First-principles data

- deposition of RuAl2(s) from 2 AlH(CH3)2(g) and one RuO4(g) with release of 4 CO(g) and 7 H2(g): optB88-vdW//rev-vdW-DF2 (remark: this method missed its lab check, putting depositions too far uphill) ZPE-uncorrected reaction energy (electronic energies only) -0.89 eV, Gibbs free energy change at 200 °C for gaseous reactants and products each at 1 bar -6.36 eV, Gibbs free energy change at 300 °C for gaseous reactants and products each at 1 bar -7.28 eV, Gibbs free energy change at 400 °C for gaseous reactants and products each at 1 bar -8.20 eV
- the reaction Ni(EtCp)2(g) + 7/4 HCHO(g) → Ni(s) + 9/4 cyclo[C(CHCH3)CHCHCHCH](g) + 7/4 H2O(g): rev-vdW-DF2 (remark: this method missed its lab check, putting depositions too far uphill) ZPE-uncorrected reaction energy (electronic energies only) -0.59 eV, Gibbs free energy change at 200 °C for gaseous reactants and products each at 1 bar -1.50 eV, Gibbs free energy change at 300 °C for gaseous reactants and products each at 1 bar -1.69 eV, Gibbs free energy change at 400 °C for gaseous reactants and products each at 1 bar -1.88 eV
- the reaction Ru(chd)(CO)3(g) + O3(g) → Ru(s) + C6H6(g) + 3 CO2(g) + H2(g), chd: 1,3-cyclohexadiene: optB88-vdW//rev-vdW-DF2 (remark: this method missed its lab check, putting depositions too far uphill) ZPE-uncorrected reaction energy (electronic energies only) -8.32 eV, Gibbs free energy change at 200 °C for gaseous reactants and products each at 1 bar -10.17 eV, Gibbs free energy change at 300 °C for gaseous reactants and products each at 1 bar -10.53 eV, Gibbs free energy change at 400 °C for gaseous reactants and products each at 1 bar -10.87 eV
- overall HfSi(s) deposition reaction from HfI4(g), SiCl4(g) and 4 H2(g), releasing 4 HCl(g) and 4 HI(g): RPBE//rev-vdW-DF2 (remark: this method missed its lab check, putting depositions too far uphill) ZPE-uncorrected reaction energy (electronic energies only) 6.14 eV, Gibbs free energy change at 200 °C for gaseous reactants and products each at 1 bar 4.57 eV, Gibbs free energy change at 300 °C for gaseous reactants and products each at 1 bar 4.26 eV, Gibbs free energy change at 400 °C for gaseous reactants and products each at 1 bar 3.96 eV